Computed values

A two-dimensional crystal of PtTe2 (platinum ditelluride) (biaxially strained in plane by +4%) was studied in revPBE, where its conduction band minimum below the vacuum level equals 4.15 eV.